Calculated properties

Task: estimate the hybrid DFT (HSE06) result for a zinc-on-aluminum substitution in intermetallic YAu2Al3 [P6/mmm] (1-in-18 replacement).
Answer: DOS within ~0.4 eV of EF 0.229 states/eV per atom

Q: What does hybrid DFT (HSE06) give for intermetallic Ni3In [P6_3/mmc]?
A: The DOS within ~0.4 eV of EF is 0.392 states/eV per atom, the spin polarisation of the electronic states near the Fermi level is -34.42 % and the max. atomic spin moment ms is 0.627 μB.

Q: What does DFT-PBEsol give for a gold-on-aluminum substitution in D03 triiron aluminide (1-in-8 replacement)?
A: The DOS within ~0.4 eV of EF is 1.002 states/eV per atom, the spin polarisation of the electronic states near the Fermi level is -28.23 %, the net spin magnetization integrated over the cell is 48.19 μB and the max. atomic spin moment ms is 2.425 μB.

Q: What does DFT-PBEsol give for a gold-on-copper substitution in LuCuAs2 (lutetium copper arsenide) [P4/nmm] (1-in-8 replacement)?
A: The DOS within ~0.4 eV of EF is 0.255 states/eV per atom.

Q: What does DFT (r2SCAN) give for a neutral vacant barium site (next to 2 N and 1 P) in Ba6PN2 [P-1] (36-atom simulation cell)?
A: The DOS within ~0.4 eV of EF is 0.420 states/eV per atom.

Task: estimate the hybrid DFT (HSE06) result for a neutral vacant calcium site in intermetallic Ca2Cu3Ga [P6_3/mmc] (36-atom simulation cell).
Answer: DOS within ~0.4 eV of EF 0.356 states/eV per atom

Q: What does TM give for an arsenic-on-germanium substitution in Mg2YCu2Ge2 (magnesium yttrium copper germanide) [R-3m] (1-in-14 replacement)?
A: The DOS within ~0.4 eV of EF is 0.227 states/eV per atom.

Task: estimate the DFT (r2SCAN) result for a gallium-on-zinc substitution (next to 12 Zn) in intermetallic VZn7 [Fm-3m] (1-in-28 replacement) (remark: doubtful).
Answer: DOS within ~0.4 eV of EF 0.355 states/eV per atom, spin polarisation of the electronic states near the Fermi level -19.78 %, net spin magnetization integrated over the cell 2.923 μB and max. atomic spin moment ms 2.037 μB

Q: What does DFT (LDA) give for intermetallic CaRhCu4 [F-43m]?
A: The DOS within ~0.4 eV of EF is 0.406 states/eV per atom.

Q: What does DFT (r2SCAN) give for neutral nitrogen in an interstitial position in intermetallic Nb2RuPd5 [Pbam] (32-atom simulation cell)?
A: The DOS within ~0.4 eV of EF is 0.492 states/eV per atom.

Q: What does DFT-PBEsol give for an iodine-on-tellurium substitution in Y4GeBi2Te [P2/m] (1-in-4 replacement)?
A: The DOS within ~0.4 eV of EF is 0.248 states/eV per atom.

Task: estimate the DFT (LDA) result for a cadmium-on-platinum substitution (site 1 of 2) in Ni3Ti-type TiPt3 (1-in-24 replacement).
Answer: DOS within ~0.4 eV of EF 0.639 states/eV per atom

Task: estimate the DFT (r2SCAN) result for a neutral vacant yttrium site (next to 3 Au and 4 Zn) in intermetallic Y4Au3Zn [Pmm2] (32-atom simulation cell).
Answer: DOS within ~0.4 eV of EF 0.749 states/eV per atom

Task: estimate the hybrid DFT (HSE06) result for a gallium-on-germanium substitution (6-fold site) in CuMn2Ge2 (copper manganese germanide) [P2/c] (1-in-12 replacement).
Answer: DOS within ~0.4 eV of EF 0.308 states/eV per atom, spin polarisation of the electronic states near the Fermi level -13.03 %, net spin magnetization integrated over the cell 33.05 μB and max. atomic spin moment ms 3.383 μB

Q: What does TM give for intermetallic Ba5Ca [P4/mmm]?
A: The DOS within ~0.4 eV of EF is 1.569 states/eV per atom.

Q: What does DFT-PBEsol give for a neutral Pd-on-Zn antisite in Pd2AuZn [P4/mmm] (32-atom cell)?
A: The DOS within ~0.4 eV of EF is 0.366 states/eV per atom.

Task: estimate the OFR2 result for a neutral Mo vacancy in CaMo2O4 [Cmcm] (42-atom cell).
Answer: DOS within ~0.4 eV of EF 0.373 states/eV per atom

Q: What does hybrid DFT (HSE06) give for a neutral germanium interstitial in La3Pt4Ge4 (lanthanum platinum germanide) [Immm] (33-atom simulation cell)?
A: The DOS within ~0.4 eV of EF is 0.447 states/eV per atom.

Q: What does DFT (r2SCAN) give for a neutral Re-on-Se antisite (site 4 of 4) in Nb2WReSe8 [Pmm2] (24-atom cell)?
A: The DOS within ~0.4 eV of EF is 0.300 states/eV per atom, the spin polarisation of the electronic states near the Fermi level is 3.23 %, the net spin magnetization integrated over the cell is 0.537 μB and the max. atomic spin moment ms is 0.296 μB.

Q: What does DFT-PBEsol give for neutral carbon in an interstitial position in intermetallic YGa6Al [P4/mmm] (64-atom simulation cell)?
A: The DOS within ~0.4 eV of EF is 0.385 states/eV per atom.

Q: What does HSE06+D3(BJ) give for an antimony-on-selenium substitution (2-fold site) in PtTeSe4 [C2/m] (1-in-24 replacement)?
A: The DOS within ~0.4 eV of EF is 0.244 states/eV per atom.

Task: estimate the hybrid DFT (HSE06) result for a manganese-on-titanium substitution (site 1 of 2) in Zr2Ti4NbN7 (zirconium titanium niobium nitride) [Immm] (doped with 25% manganese).
Answer: DOS within ~0.4 eV of EF 0.277 states/eV per atom, spin polarisation of the electronic states near the Fermi level -5.00 %, net spin magnetization integrated over the cell 4.429 μB and max. atomic spin moment ms 4.193 μB

Task: estimate the HSE12 result for a neutral vacant carbon site (6-fold site) in Y2FeC4 (yttrium iron carbide) [Ibam] (28-atom simulation cell).
Answer: DOS within ~0.4 eV of EF 0.171 states/eV per atom

Q: What does rVV10 give for Ga substituting for Co (site 1 of 2) in Co4PtNi15 [P4/mmm] (25% Ga)?
A: The DOS within ~0.4 eV of EF is 1.333 states/eV per atom, the spin polarisation of the electronic states near the Fermi level is -57.25 %, the net spin magnetization integrated over the cell is 13.27 μB and the max. atomic spin moment ms is 1.685 μB.

Task: estimate the hybrid DFT (HSE06) result for a neutral H interstitial in Ba6GaSb2 [P31m] (27-atom cell).
Answer: DOS within ~0.4 eV of EF 0.648 states/eV per atom

Task: estimate the DFT (r2SCAN) result for intermetallic Ag3Ga2 [R-3] (remark: doubtful).
Answer: DOS within ~0.4 eV of EF 0.244 states/eV per atom

Task: estimate the DFT (r2SCAN) result for a neutral vacant oxygen site (site 1 of 7) in Ba2Zr6O13 (barium zirconium oxide) [C2/m] (42-atom simulation cell).
Answer: DOS within ~0.4 eV of EF 0.132 states/eV per atom

Task: estimate the DFT-PBEsol result for Ti3CrN4 (titanium chromium nitride) [R-3m].
Answer: DOS within ~0.4 eV of EF 0.434 states/eV per atom, spin polarisation of the electronic states near the Fermi level 3.59 % and max. atomic spin moment ms 1.936 μB

Q: What does DFT (r2SCAN) give for an antimony-on-tin substitution in cobalt distannide (CoSn2) [I4/mcm] (doped with 6.25% antimony)?
A: The DOS within ~0.4 eV of EF is 0.490 states/eV per atom.

Q: What does r2SCAN+rVV10 give for S substituting for P in SrGe2P2 [R-3m] (1 in 14)?
A: The DOS within ~0.4 eV of EF is 0.190 states/eV per atom.

Q: What does DFT (r2SCAN) give for a cadmium-on-aluminum substitution (next to 5 Al and 6 Cu) in eta2-AlCu (1-in-15 replacement)?
A: The DOS within ~0.4 eV of EF is 0.190 states/eV per atom.

Task: estimate the r2SCAN+rVV10 result for an indium-on-palladium substitution in palladium ditelluride (PdTe2) [P-3m1] (1-in-9 replacement).
Answer: DOS within ~0.4 eV of EF 0.476 states/eV per atom